Holes in SrZn$_{2}$N$_{2}$ (P$\bar{3}$m1) was studied in r2SCAN+SOC (remark: The undoped crystal's own electrons and holes change the coefficient by 10 μV/K or more up to 10¹⁸ per cm³ at 900 K, and the second set's often at heavier doping and lower temperature too. Those values hang on the gap, and on giving electrons and holes the same relaxation time. r2SCAN usually makes a gap too narrow. HSE06 gives these bands a gap of 1.65 eV), where its S (300 K, doping 1e+18 cm⁻³) equals 549 uV/K, its S (300 K, doping 1e+19 cm⁻³) equals 352 uV/K, its S (300 K, doping 1e+20 cm⁻³) equals 171 uV/K and its S (300 K, doping 1e+21 cm⁻³) equals 63 uV/K.